DFT results

orthorhombic Ag3Zn3Ge2 (Pmm2), neutral zinc vacancy (site 2 of 2), 32-atom cell / GGA-PBE / mean radial displacement of the defect's first coordination shell (positive outward) -0.057 angstrom / maximum host-atom displacement 0.253 angstrom
Fe2Ni3, film with its surfaces parallel to the (100) planes, about 7 Å thick ({211} on the underlying cubic axes), with Mn for the outermost Fe / GGA-PBEsol / electronic density of states near the Fermi level (within about 0.2 eV) 0.930 states/eV per atom / spin polarisation near the Fermi level -53.53 % / largest single-site spin moment (m_max) 3.574 μ_B
orthorhombic Ta2NbCN2 (Amm2) / LDA (remark: doubtful: it includes the strain energy of another functional's geometry) / formation energy from the elements -1.31 eV/atom
A15 V3Sn (Pm-3n), lead replacing tin, 25% Pb / LDA (VWN) (remark: doubtful) / electronic density of states near the Fermi level (within about 0.4 eV) 1.219 states/eV per atom